initially bare Al(110), then modified (added Br: 8.9 per nm²), recoil ejection of Br from the surface, kick along the outward normal to the Br atom, which has 1 Br-Al bond to the surface and is outermost, 0.90 nm² cell at 0 K by r²SCAN molecular dynamics (remark: not checked against measurements) -> residual outward E$_{trans}$ of escaped Br$_{3}$Al (est., E$_{recoil}$ = 2.707 eV) 0.05 eV, residual outward E$_{trans}$ of escaped Br$_{3}$Al (est., E$_{recoil}$ = 2.856 eV) 0.07 eV, residual outward E$_{trans}$ of escaped Br$_{3}$Al (est., E$_{recoil}$ = 3.013 eV) 0.20 eV, residual outward E$_{trans}$ of escaped Br$_{2}$Al (est., E$_{recoil}$ = 5.022 eV) 1.08 eV, residual outward E$_{trans}$ of escaped Br$_{2}$Al (est., E$_{recoil}$ = 6.46 eV) 1.75 eV